DFT results

According to r2SCAN ΔSCF on r2SCAN+rVV10 geometries, a surface O atom (bonded to H and 2 Al, and to Ta of the adsorbate; donating 2 H bonds to O; level with the adsorbate-free surface's top heavy atom; O-Al 1.92 to 2.00 Å, O-adsorbate Ta 2.21 Å) beside the adsorbed product of the step O-H* + TaCl5 → O-TaCl4* + HCl on hydroxyl-covered (0001) face of alpha-Al2O3 bearing 15.3 bridged OH groups per square nanometre (coverage = 0.73/nm2) (remark: its lab check passed, but had no case like this; the product may have lower forms) has an O 1s core-level binding energy (CLBE, from the surface's pre-adsorption vacuum level, aligned to one measured peak) of 536.31 eV, an EB(O 1s) − EB(substrate O 1s) of 2.07 eV, a ΔBE_initial(O 1s) vs. substrate peak of 1.85 eV and a final-state component of the O 1s CLS (referenced to the substrate line) of 0.22 eV.

According to HSE06 ΔSCF on r2SCAN+rVV10 geometries, an O atom (in C4H12HfO4; bonded to C and Hf; one of 3 alike) of reacted Hf(OMe)4 (split into C3H9HfO3 (on O) and CH3O (on Si)) on non-crystalline SiO2 carrying 4.1 fluorine atoms per nm² of surface (coverage = 0.69/nm2) (remark: its lab check passed, but had no case like this; one small patch, and a learned potential made the glass; the surface is metastable, as it has a lower form; other products may be lower) has an O 1s core-level binding energy (CLBE, from the surface's pre-adsorption vacuum level, aligned to one measured peak) of 536.85 eV and an EB(O 1s) − EB(substrate O 1s) of -1.95 eV.

According to HSE06 ΔSCF on r2SCAN+rVV10 geometries, a surface O atom (bonded to H and 2 Hf, and to Hf of the adsorbate; 0.1 Å above the adsorbate-free surface's top heavy atom) beside the adsorbed product of the step O-H* + Hf(NMe2)4 → O-Hf(NMe2)3* + HNMe2 on hydroxylated (001) surface of monoclinic HfO2 with 7.6 bridging OH groups per nm² (coverage = 0.95/nm2) (remark: its lab check passed, but had no case like this; the product may have lower forms) has an O 1s core-level binding energy (CLBE, from the surface's pre-adsorption vacuum level, aligned to one measured peak) of 537.19 eV and an EB(O 1s) − EB(substrate O 1s) of 1.88 eV.